Simulation summary

Crystal  System  Method  Remark  Quadrupole coupling C_Q of ²H [MHz]  Field-gradient asymmetry η
amorphous InGaZnO4 (cooled at 3 K/ps)  H atom (neighbours In at 1.73 Å (which has 4 O); nearest O at 2.50 and 2.82 Å) at an O vacancy holding two H (charge 0; as two H on metals; the missing O was bonded to 1 In, 1 Ga and 1 Zn; nearest metals Zn at 2.1 Å, In at 2.1 Å, Zn at 2.7 Å, Ga at 3.0 Å and Ga at 3.1 Å)  LAK on r2SCAN geometries  such values missed their lab check, which had only other elements; a learned potential made the glass  0.062  0.02
Ga-Zn-O in the amorphous phase (Ga:Zn at. ratio 1:1)  H atom (neighbours Zn at 1.69 Å (which has 3 O), Ga at 1.73 Å (4 O); nearest O at 2.51 and 2.53 Å) at an O vacancy holding two H (charge 0; as two H on metals; the missing O was bonded to 2 Ga and 1 Zn; nearest metals Ga at 1.8 Å, Zn at 1.9 Å, Ga at 2.2 Å, Zn at 3.2 Å and Ga at 3.2 Å)  HSE06 on r2SCAN geometries  such values missed their lab check, which had only other elements; a learned potential made the glass  0.085  0.06
In-Ga-O in the amorphous phase (In:Ga at. ratio 1:5)  H atom (neighbours Ga at 1.60 Å (which has 4 O); nearest O at 2.48 and 2.54 Å) at interstitial H (charge -1; as H on metal; nearest metals Ga at 1.6 Å, In at 2.5 Å, Ga at 3.0 Å, Ga at 3.2 Å and Ga at 3.5 Å)  r2SCAN  such values missed their lab check, which had only other elements; a learned potential made the glass; usually not the lowest form at this charge  0.063  0.25
a-In$_{2}$O$_{3}$  H atom (neighbours In at 1.81 Å (which has 5 O), In at 2.21 Å (5 O); nearest O at 2.53 and 2.76 Å) at an O vacancy holding one H (charge +1; as H on metal; the missing O was bonded to 4 In; nearest metals In at 2.0 Å, In at 2.5 Å, In at 2.6 Å, In at 3.0 Å and In at 3.7 Å)  LAK on r2SCAN geometries  such values missed their lab check, which had only other elements; a learned potential made the glass  0.045  0.43
amorphous 2:2:1 indium-gallium-zinc oxide  H atom (neighbours Ga at 1.54 Å (which has 3 O); nearest O at 2.35 and 2.60 Å) at interstitial H (charge -1; as H on metal; nearest metals Ga at 1.5 Å, Ga at 2.5 Å, In at 2.6 Å, In at 3.0 Å and In at 3.1 Å)  r2SCAN  such values missed their lab check, which had only other elements; a learned potential made the glass; usually not the lowest form at this charge; includes a lasting rearrangement of the glass  0.084  0.06
amorphous 1:1:4 indium-gallium-zinc oxide  H atom (of a hydroxyl; nearest O at 0.974 and 2.06 Å; its O has Zn at 2.01 Å (which has 4 O), Zn at 2.02 Å (4 O), Zn at 2.17 Å (4 O)) at an O vacancy holding two H (charge +2; as one H on metal and a hydroxyl; the missing O was bonded to 1 Ga and 2 Zn; nearest metals Ga at 1.8 Å, Zn at 1.9 Å, Zn at 2.9 Å, Ga at 3.3 Å and Zn at 3.4 Å)  HSE06 on r2SCAN geometries  such values missed their lab check, which had only other elements; a learned potential made the glass  0.275  0.02
amorphous 1:3:6 indium-gallium-zinc oxide  H atom (of a hydroxyl; nearest O at 0.966 and 2.18 Å; its O has Zn at 2.08 Å (which has 5 O), Zn at 2.15 Å (5 O), In at 2.32 Å (6 O)) at interstitial H (charge +1; as a hydroxyl; nearest metals Zn at 2.5 Å, Zn at 2.5 Å, Zn at 2.5 Å, In at 2.6 Å and Zn at 3.1 Å)  r2SCAN  such values missed their lab check, which had only other elements; a learned potential made the glass  0.304  0.03
amorphous 3:1:1 indium-gallium-zinc oxide  H atom (neighbours In at 1.80 Å (which has 5 O), In at 2.02 Å (4 O); nearest O at 2.56 and 2.85 Å) at an O vacancy holding one H (charge -1; as H on metal; the missing O was bonded to 3 In; nearest metals In at 1.8 Å, In at 1.9 Å, In at 2.1 Å, Ga at 3.5 Å and In at 3.7 Å)  HSE06 on r2SCAN geometries  such values missed their lab check, which had only other elements; a learned potential made the glass; it may ionize in a larger cell; metals trap two of the electrons, and in HSE06 such forms are almost never as stable as charge +1  0.061  0.19
amorphous In-Ga-Zn oxide (In:Ga:Zn = 2:1:1)  H atom (of a hydroxyl; nearest O at 0.975 and 2.05 Å; its O has Ga at 1.92 Å (which has 5 O), Zn at 2.03 Å (5 O), In at 2.35 Å (4 O)) at interstitial H (charge -1; as a hydroxyl; nearest metals Ga at 2.4 Å, Zn at 2.6 Å, Ga at 2.6 Å, Ga at 2.6 Å and In at 2.9 Å)  HSE06 on r2SCAN geometries  such values missed their lab check, which had only other elements; a learned potential made the glass; the structure isn't a minimum in HSE06; metals trap two of the electrons, and in HSE06 such forms are almost never as stable as charge +1; includes a lasting rearrangement of the glass  0.266  0.05
In-Zn-O in the amorphous phase (In:Zn at. ratio 1:3)  H atom (neighbours Zn at 1.59 Å (which has 3 O), Zn at 1.88 Å (4 O); nearest O at 2.40 and 2.59 Å) at an O vacancy holding one H (charge -1; as H on metal; the missing O was bonded to 1 In and 3 Zn; nearest metals Zn at 1.5 Å, Zn at 1.7 Å, Zn at 1.8 Å, Zn at 2.6 Å and Zn at 2.9 Å)  r2SCAN  such values missed their lab check, which had only other elements; a learned potential made the glass; metals trap two of the electrons, and in HSE06 such forms are almost never as stable as charge +1  0.078  0.06
amorphous 4:2:3 indium-gallium-zinc oxide  H atom (neighbours Zn at 1.74 Å (which has 3 O), Zn at 1.78 Å (3 O), In at 2.27 Å (4 O); nearest O at 2.60 and 2.77 Å) at an O vacancy holding one H (charge -1; as H on metal; the missing O was bonded to 2 In and 2 Zn; nearest metals Zn at 1.8 Å, Zn at 1.9 Å, In at 2.1 Å, In at 2.5 Å and Zn at 3.6 Å)  LAK on r2SCAN geometries  such values missed their lab check, which had only other elements; a learned potential made the glass; it may ionize in a larger cell; metals trap two of the electrons, and in HSE06 such forms are almost never as stable as charge +1  -0.037  0.86
In-Zn-O in the amorphous phase (In:Zn at. ratio 2:1)  H atom (of a hydroxyl; nearest O at 0.976 and 1.90 Å; its O has In at 2.14 Å (which has 6 O), In at 2.17 Å (6 O)) at interstitial H (charge -1; as a hydroxyl; nearest metals In at 2.5 Å, In at 2.8 Å, In at 2.8 Å, In at 3.1 Å and In at 3.4 Å)  LAK on r2SCAN geometries  such values missed their lab check, which had only other elements; a learned potential made the glass; metals trap two of the electrons, and in HSE06 such forms are almost never as stable as charge +1; includes a lasting rearrangement of the glass  0.262  0.05
amorphous 2:1:2 indium-gallium-zinc oxide  H atom (of a hydroxyl; nearest O at 0.982 and 1.82 Å; its O has Zn at 2.11 Å (which has 4 O), In at 2.28 Å (5 O), In at 2.48 Å (5 O)) at interstitial H (charge +1; as a hydroxyl; nearest metals In at 2.5 Å, Zn at 2.7 Å, In at 2.8 Å, Ga at 2.9 Å and In at 3.1 Å)  r2SCAN  such values missed their lab check, which had only other elements; a learned potential made the glass  0.245  0.05
amorphous In-Ga-Zn oxide (In:Ga:Zn = 3:2:1)  H atom (of a hydroxyl; nearest O at 1.008 and 1.65 Å; its O has Ga at 1.89 Å (which has 3 O), In at 2.13 Å (6 O)) at an O vacancy holding two H (charge +2; as one H on metal and a hydroxyl; the missing O was bonded to 2 In, 1 Ga and 1 Zn; nearest metals Ga at 1.9 Å, Zn at 2.4 Å, In at 2.7 Å, In at 3.0 Å and In at 3.7 Å)  r2SCAN  such values missed their lab check, which had only other elements; a learned potential made the glass  0.176  0.09
amorphous 1:1:2 indium-gallium-zinc oxide  H atom (of a hydroxyl; nearest O at 1.000 and 1.63 Å; its O has Zn at 1.97 Å (which has 6 O), Ga at 2.17 Å (5 O), In at 2.22 Å (5 O)) at interstitial H (charge -1; as a hydroxyl; nearest metals Zn at 2.5 Å, Zn at 2.5 Å, Zn at 2.6 Å, Ga at 2.7 Å and In at 2.8 Å)  r2SCAN  such values missed their lab check, which had only other elements; a learned potential made the glass; metals trap two of the electrons, and in HSE06 such forms are almost never as stable as charge +1; includes a lasting rearrangement of the glass  0.188  0.03
amorphous 1:2:1 indium-gallium-zinc oxide  H atom (neighbours Zn at 1.67 Å (which has 3 O), Ga at 1.86 Å (5 O); nearest O at 2.45 and 2.55 Å) at interstitial H (charge -1; as H on metal; nearest metals Zn at 1.7 Å, Ga at 1.9 Å, Ga at 2.5 Å, Ga at 2.8 Å and Zn at 3.1 Å)  r2SCAN  such values missed their lab check, which had only other elements; a learned potential made the glass; usually not the lowest form at this charge; includes a lasting rearrangement of the glass  0.051  0.31
amorphous 5:1:3 indium-gallium-zinc oxide  H atom (neighbours In at 2.00 Å (which has 5 O), In at 2.05 Å (5 O), In at 2.29 Å (5 O); nearest O at 2.45 and 2.50 Å) at interstitial H (charge -1; as H on metal; nearest metals In at 2.0 Å, In at 2.1 Å, In at 2.3 Å, Zn at 2.8 Å and Ga at 3.4 Å)  HSE06 on r2SCAN geometries  such values missed their lab check, which had only other elements; a learned potential made the glass; usually not the lowest form at this charge  0.023  0.75
Ga-Zn-O in the amorphous phase (Ga:Zn at. ratio 1:5)  H atom (of a hydroxyl; nearest O at 0.988 and 1.86 Å; its O has Ga at 1.89 Å (which has 4 O), Zn at 1.96 Å (4 O)) at interstitial H (charge +1; as a hydroxyl; nearest metals Ga at 2.3 Å, Zn at 2.6 Å, Ga at 2.7 Å, Zn at 2.9 Å and Zn at 3.1 Å)  HSE06 on r2SCAN geometries  such values missed their lab check, which had only other elements; a learned potential made the glass  0.230  0.08
Ga-Zn-O in the amorphous phase (Ga:Zn at. ratio 5:1)  H atom (neighbours Ga at 1.58 Å (which has 3 O), Ga at 2.06 Å (5 O); nearest O at 2.42 and 2.62 Å) at an O vacancy holding one H (charge +1; as H on metal; the missing O was bonded to 3 Ga; nearest metals Ga at 1.8 Å, Ga at 2.0 Å, Ga at 2.0 Å, Zn at 3.2 Å and Ga at 3.4 Å)  HSE06 on r2SCAN geometries  such values missed their lab check, which had only other elements; a learned potential made the glass; includes a lasting rearrangement of the glass  0.081  0.25
a-Ga$_{2}$O$_{3}$  H atom (neighbours Ga at 1.58 Å (which has 3 O), Ga at 2.06 Å (5 O); nearest O at 2.49 and 2.52 Å) at interstitial H (charge -1; as H on metal; nearest metals Ga at 1.6 Å, Ga at 2.1 Å, Ga at 2.8 Å, Ga at 2.8 Å and Ga at 3.5 Å)  HSE06 on r2SCAN geometries  such values missed their lab check, which had only other elements; a learned potential made the glass; usually not the lowest form at this charge  0.068  0.35
Ga-Zn-O in the amorphous phase (Ga:Zn at. ratio 2:1)  H atom (of a hydroxyl; nearest O at 0.967 and 2.35 Å; its O has Ga at 2.00 Å (which has 3 O), Ga at 2.03 Å (5 O)) at interstitial H (charge -1; as a hydroxyl; nearest metals Ga at 2.5 Å, Ga at 2.5 Å, Zn at 2.6 Å, Zn at 2.7 Å and Ga at 3.1 Å)  LAK on r2SCAN geometries  such values missed their lab check, which had only other elements; a learned potential made the glass; metals trap two of the electrons, and in HSE06 such forms are almost never as stable as charge +1; includes a lasting rearrangement of the glass  0.296  0.04
amorphous In-Zn oxide (In:Zn = 1:5)  H atom (neighbours Zn at 1.66 Å (which has 3 O), Zn at 1.92 Å (4 O); nearest O at 2.45 and 2.49 Å) at interstitial H (charge -1; as H on metal; nearest metals Zn at 1.7 Å, Zn at 1.9 Å, In at 2.5 Å, Zn at 2.6 Å and Zn at 2.7 Å)  r2SCAN  such values missed their lab check, which had only other elements; a learned potential made the glass; usually not the lowest form at this charge  0.059  0.14
amorphous 4:1:1 indium-gallium-zinc oxide  H atom (of a hydroxyl; nearest O at 1.023 and 1.48 Å; its O has Zn at 2.04 Å (which has 4 O), In at 2.15 Å (6 O), In at 2.18 Å (6 O)) at interstitial H (charge -1; as a hydroxyl; nearest metals In at 2.4 Å, Zn at 2.6 Å, In at 2.8 Å, In at 2.8 Å and In at 3.1 Å)  r2SCAN  such values missed their lab check, which had only other elements; a learned potential made the glass; metals trap two of the electrons, and in HSE06 such forms are almost never as stable as charge +1; includes a lasting rearrangement of the glass  0.151  0.05
In-Ga-O in the amorphous phase (In:Ga at. ratio 3:1)  H atom (neighbours Ga at 1.69 Å (which has 3 O), In at 1.99 Å (5 O); nearest O at 2.73 and 2.76 Å) at an O vacancy holding one H (charge +1; as H on metal; the missing O was bonded to 2 In and 2 Ga; nearest metals Ga at 2.0 Å, In at 2.1 Å, Ga at 2.3 Å, In at 2.7 Å and Ga at 3.3 Å)  r2SCAN  such values missed their lab check, which had only other elements; a learned potential made the glass  0.066  0.23
amorphous 3:1:2 indium-gallium-zinc oxide  H atom (neighbours In at 1.85 Å (which has 5 O), In at 1.93 Å (4 O); nearest O at 2.67 and 2.91 Å) at an O vacancy holding one H (charge -1; as H on metal; the missing O was bonded to 4 In; nearest metals In at 1.9 Å, In at 2.0 Å, In at 2.3 Å, In at 2.3 Å and Ga at 3.5 Å)  HSE06 on r2SCAN geometries  such values missed their lab check, which had only other elements; a learned potential made the glass; metals trap two of the electrons, and in HSE06 such forms are almost never as stable as charge +1  0.066  0.14
amorphous 10:1:1 indium-gallium-zinc oxide  H atom (neighbours In at 1.85 Å (which has 4 O), In at 2.08 Å (5 O); nearest O at 2.56 and 2.76 Å) at an O vacancy holding one H (charge +1; as H on metal; the missing O was bonded to 4 In; nearest metals In at 2.0 Å, In at 2.3 Å, In at 2.6 Å, In at 2.7 Å and Ga at 3.4 Å)  r2SCAN  such values missed their lab check, which had only other elements; a learned potential made the glass  0.051  0.18